Crystal; Symmetry; System; Theory; Remark; E_vac − E_CBM [eV]; experimental value
Ga₃AlS₆; Cm; (010) slab, 3.7 Å film; DFT (PBE); -; 4.3; -
monoclinic KO3Cl; P21/m; (010) surface, 11.2 Å film; revTPSS; -; 1.2; -
anatase hafnium oxide; -; (001) slab, 10.6 Å film; r2SCAN meta-GGA; -; 2.1; HfO2 (phase not stated): electron affinity = 2.7 eV
In₄Ga₂Se₃S₃; -; atomically thin sheet; DFT (PBE); -; 4.5; -
CdZnS₂; -; slab cut parallel to the (112̄0) plane, about 8 Å thick (on the ordered crystal's own axes), with Te for the outermost S; PBE+D3(BJ); -; 3.4; -
AlGaN₂; R3̄m; (101̄0) slab, 5.1 Å film; HSE03; -; 3.9; -
GaAl₂Sb₃; -; slab cut parallel to the (112̄0) plane, about 9 Å thick ({110} on the underlying cubic axes), with As for the outermost Sb; HSE06@PBE; -; 3.9; -
β-silicon nitride; -; (0001) slab, 5.8 Å film; DFT (PBEsol); -; 3.9; Si3N4 (amorphous): electron affinity = 2.1 eV
Ge₂SSe; P2₁/m; atomically thin sheet, 2 layers; PBE0@PBE; -; 3.0; -
AlN; F-43m; (110) surface, 7.7 Å film; DFT (PBE); -; 3.0; AlN (phase not stated): electron affinity = 1.9 eV (clean surface, approximate)
WSSe; -; phosphorus on the sulfur site (P_{S}) in a sheet, 1 in 12; DFT (PBE); doubtful; 5.4; -
Mo₄Se₇S; -; neutral selenium vacancy (V_{Se}) (site 1 of 3) in a sheet, 36-atom cell; r2SCAN meta-GGA; doubtful; 4.3; -
AgInI₄; P2/m; atomically thin sheet, 2 layers; r2SCAN meta-GGA; -; 5.0; -
BaSeS3; P21/m; (001) surface, 6.8 Å film; RPBE; -; 3.5; -
SnSiO₄; Pmn2₁; (100) slab, 7.4 Å film; PBEsol+D3(BJ); -; 5.9; -
antifluorite lithium oxide; -; (110) slab, 14.7 Å film; PBE+D3(BJ); -; 1.0; -
ramsdellite manganese dioxide; -; (001) slab, 6.9 Å film; DFT (PBEsol); not the ground state; 6.1; MnO2 (β, P42/mnm): electron affinity = 5.29 eV (pyrolytic, n-type, high vacuum after heat treatment)
RbGaF₄; I4̄m2; (100) slab, 11.1 Å film; DFT-LDA; -; 3.9; -
InGaAs₂; P3m1; (112̄0) slab, 8.4 Å film; optB88-vdW; -; 4.1; -
RbInTe₂; I4/mcm; (101) slab, 11.3 Å film; HSE06@PBE; -; 3.1; -
Sn₃Se₂Te; P3̄m1; (112̄0) slab, 4.4 Å film; r2SCAN meta-GGA; -; 3.6; -
beta-Zr₂N₂S; -; (112̄0) slab, 7.1 Å film; DFT (PBE); -; 3.9; -
rutile tin dioxide; -; (100) slab, 11.9 Å film; DFT (PBEsol); -; 6.5; SnO2 (P42/mnm): electron affinity = 4.3 eV
HfSnO₄; P2₁/c; (001) slab, 5.3 Å film; DFT (PBEsol); -; 4.4; -
WTiO₄; Imm2; (100) slab, 8.0 Å film; DFT (PBE); -; 3.4; -
vacancy-ordered double perovskite rubidium hexachlorotitanate; Fm3̄m; (111) slab, 11.4 Å film; DFT-LDA; -; 4.7; -
PaSb2; -; (100) film, about 9 Å thick; r2SCAN meta-GGA; -; 4.3; -
TiGaCl₆; -; neutral titanium vacancy (V_{Ti}) in a sheet, 32-atom cell; DFT (PBE); -; 5.7; -
Pb₄SnSe₅; R3̄m; (112̄0) slab, 8.6 Å film; r2SCAN meta-GGA; -; 3.6; -
TiSnS₄; Imma; (110) slab, 5.0 Å film; DFT (PBEsol); -; 5.3; -
Sn₆MgZnO₈; -; atomically thin sheet; DFT (PBE); doubtful; 2.2; -
GePtS₂Se₂; P2/m; atomically thin sheet, 1 layer; DFT (PBEsol); -; 4.8; -